DFT results

* C15H18N2O3 [P-1]: r²SCAN+rVV10 effective mass of holes at an angle of 3° to [1−10] 15 m_e
* Sr4TeSe3 [P2/c]: r²SCAN+rVV10 hole effective mass mh* at 5° from [001] 0.63 m_e, hole mass 5° off the bc-plane normal 0.92 m_e, hole effective mass along b 1.0 m_e
* K2CuP [Cmcm]: r²SCAN+rVV10 c-axis hole effective mass 2.5 m_e, hole effective mass along b 2.8 m_e, mh* along a 5.0 m_e
* C14H14Cl2N4O4 [P21/c]: r²SCAN+rVV10 hole effective mass along b 6.3 m_e, c-axis hole effective mass 14 m_e
* Ag2CdSiSe3S [Cm]: r²SCAN+rVV10 mh at 5° to [100] 0.47 m_e, hole effective mass along b 0.87 m_e, effective mass of holes at 5° to the ab-plane normal 8.1 m_e
* Sr3Th2PuAs6 [C2/m]: r²SCAN+rVV10 hole effective mass along b 0.70 m_e, mh at 4° to [100] 1.1 m_e, effective mass of holes at 4° to the ab-plane normal 1.4 m_e
* Fr2Bi2O5 [P1]: r2SCAN meta-GGA effective mass of holes at 4° to the b-axis 3.8 m_e, hole mass 4° off the bc-plane normal 13 m_e, effective mass of holes at 10° to the ab-plane normal 48 m_e
* C9H15NO8 [P21]: r²SCAN+rVV10 mh* along a 2.0 m_e
* CuInHfSe4 [Imma]: r2SCAN meta-GGA mh* along a 0.29 m_e, c-axis hole effective mass 0.80 m_e, hole effective mass along b 1.4 m_e
* AcCoSeO6 [P312]: r²SCAN+U hole effective mass in the ab plane 3.5 m_e, c-axis hole effective mass 4.4 m_e
* Rb3Au2TlBi2 [Pm]: r²SCAN+rVV10 hole effective mass along b 0.27 m_e, effective mass of holes at an angle of 4° to [101] 0.48 m_e, effective mass of holes at an angle of 10° to [10−1] 0.72 m_e
* Rb2CuCl5 [I4mm]: r²SCAN+rVV10 hole effective mass in the ab plane 3.3 m_e, c-axis hole effective mass 1.8 m_e
* Rb3Au2TlSb2 [Pm]: r²SCAN+rVV10 hole effective mass along b 0.31 m_e, effective mass of holes at an angle of 5° to [101] 0.44 m_e, effective mass of holes at an angle of 11° to [10−1] 0.72 m_e
* KZn(BH4)3 [R3]: r2SCAN meta-GGA hole effective mass in the ab plane 2.0 m_e, c-axis hole effective mass 5.8 m_e
* CaSiAs2 [I-42d]: r2SCAN meta-GGA hole effective mass in the ab plane 0.58 m_e, c-axis hole effective mass 0.20 m_e
* RhSiTe [P21/c]: r2SCAN meta-GGA hole effective mass mh* at 4° from [001] 0.24 m_e, hole effective mass along b 0.34 m_e, hole mass 4° off the bc-plane normal 0.98 m_e
* Ni(N2H4)3(NO3)2 [P-3c1]: r²SCAN+rVV10 c-axis hole effective mass 22 m_e
* LiTlCrO4 [P63]: r2SCAN meta-GGA hole effective mass in the ab plane 4.7 m_e, c-axis hole effective mass 3.7 m_e
* copper oxysulfate (Cu2O(SO4)) [Pnnm]: r2SCAN meta-GGA c-axis hole effective mass 13 m_e
* K2CeCuCl8 [P-1]: r²SCAN+rVV10 hole effective mass mh* at 2° from [001] 5.1 m_e
* takedaite (tricalcium diborate): r2SCAN meta-GGA hole effective mass in the ab plane 1.2 m_e, c-axis hole effective mass 18 m_e
* CuScSnSe3 [P21/m]: r2SCAN meta-GGA c-axis hole effective mass 0.61 m_e, effective hole mass mh along the reciprocal axis a* 1.3 m_e, hole effective mass along b 2.2 m_e
* Rb2YPuTe4 [P2/m]: r²SCAN+rVV10 hole effective mass along b 0.32 m_e, mh at 6° to [100] 1.0 m_e, effective mass of holes at 6° to the ab-plane normal 4.6 m_e
* TlBaAsS4 [P21/m]: r²SCAN+rVV10 hole effective mass along b 0.37 m_e, hole mass 21° off the bc-plane normal 5.3 m_e, effective mass of holes at an angle of 10° to [10−1] 7.6 m_e